First-principles data

| Crystal | Symmetry | Theory | Result |
|---|---|---|---|
| InB3N3As | P3m1 | r²SCAN | density 4.474 g/cm³; mean distance to the nearest neighbour 1.658 Å; lattice constant a 2.713 Å; lattice constant c 15.39 Å; mean distance from the B site to its first shell of neighbours 1.677 Å |
| Li2ZnIn2Se4S | Cm | GGA-PBEsol | formation energy -0.82 eV per atom |
| RbKH2Cl4 | I422 | PBEsol+D3(BJ) | mean electronic relative permittivity 2.541; long-wavelength refractive index (mean over directions) 1.594; birefringence (extraordinary less ordinary index) -0.129 |
| scheelite-type ScVO4 | I41/a | DFT-LDA | formation energy -3.20 eV per atom |